Formula  Symmetry  Case  Method  Remark  Result
TiN  Fm$\bar{3}$m  randomly distributed Al_Ti substitutional defects, 24% of Ti sites, equivalent to 12.0 per 100 total lattice sites  PBEsol  -  root-mean-square displacement of atoms from their ideal lattice positions 0.06 Å; largest principal strain against the perfect crystal at equal volume (in any cell, uncertain by up to 2 points) 0.2 %
wurtzite AlN  P6$_3$mc  Sn substitutional on Al (SnAl), total magnetic moment 0 μB for q = +1 and 1 μB for q = 0  r2SCAN  one charge is never the lowest (negative U); from an extrapolated curve; such values missed their lab check  Franck–Condon energy E$_{FC}$ in final charge state 0, from the ground-state geometry of initial charge state +1 0.88 eV; Huang-Rhys parameter for charge state 0, from the relaxed geometry of charge state +1 20
sinoite (Si$_2$N$_2$O)  -  Ge substitutional on Si (GeSi), charge 0, atom: N with 2 Si at 1.72 Å and 1 Ge at 1.81 Å, 1.8 Å from the defect  r²SCAN ΔSCF  such values missed their lab check  ΔE$_B$(N 1s) relative to the perfect crystal 0.06 eV; N 1s BE shift due to initial-state effects, relative to the perfect lattice 0.25 eV; screening contribution to the N 1s binding-energy shift with respect to the pristine crystal -0.19 eV
the gas-phase ion-pair formation e⁻ + ZrCl4(NH3) → ZrCl4⁻ + NH3⁺ + e⁻  -  -  r²SCAN-D4//ωB97X-D3(BJ)  not checked against measurements  0 K thermochemical threshold energy 9.32 eV
F on O's site in amorphous In-Ga-Zn oxide (In:Ga:Zn = 1:2:1)  -  at an O site originally bonded to Zn at 1.87 Å, Zn at 1.91 Å, In at 1.99 Å  r2SCAN  a learned potential made the glass; not checked against measurements; one site in one model  reaction energy ΔE for V_O (charge 0) + ½F$_2$ → filled site (charge +1) with E$_F$ at the conduction band minimum (negative if favourable) -4.14 eV; reaction energy ΔE for V_O (charge +2) + ½F$_2$ → filled site (charge +1) with E$_F$ at the conduction band minimum (negative if favourable) -4.78 eV
free pair of neutral cadmium and hafnium atoms  -  lowest state found, V(r)/(Z_1Z_2e²/4πε_0r)  scalar-relativistic r²SCAN  not checked against measurements; lacks spin-orbit coupling, which matters here  V(r)/[Z₁Z₂e²/(4πε₀r)] at a separation of 1.8 Å 0.000352; V(r)/[Z₁Z₂e²/(4πε₀r)] at a separation of 2 Å 0.000178; V(r)/[Z₁Z₂e²/(4πε₀r)] at a separation of 2.2 Å 8.23e-05; V(r)/[Z₁Z₂e²/(4πε₀r)] at a separation of 2.4 Å 2.5e-05; V(r)/[Z₁Z₂e²/(4πε₀r)] at a separation of 2.6 Å -4.71e-06; V(r)/[Z₁Z₂e²/(4πε₀r)] at a separation of 2.8 Å -1.82e-05
gas-phase dissociation IrCp(CO)(OH2) → IrCp(CO) + H2O  -  -  B2GP-PLYP-D3(BJ)//ωB97X-D3(BJ)  not checked against measurements; a ground state's spin is unsure  bond dissociation energy (BDE) at 0 K 0.99 eV
a-HfO$_2$ with a surface OH coverage of 6.7 per nm²  -  H2O adsorbed on a full inhibitor layer of pyrrole (bound by pyrrole + OH* → C4H4N* + H2O; 3.3 per nm²), supercell area of 1.19 nm²  transition-state theory on optB88-vdW//r²SCAN+rVV10  r2SCAN+rVV10 missed its lab check on layers' densities and losses; one patch of a glass that a learned potential made  Arrhenius activation energy for molecular desorption (250 °C) 0.90 eV; log10 of the first-order rate constant for molecular desorption in s⁻¹ at 150 °C 5.7; log10 of the first-order rate constant for molecular desorption in s⁻¹ at 250 °C 7.8; log10 of the first-order rate constant for molecular desorption in s⁻¹ at 350 °C 9.1; log10 of the first-order rate constant for molecular desorption in s⁻¹ at 450 °C 10.1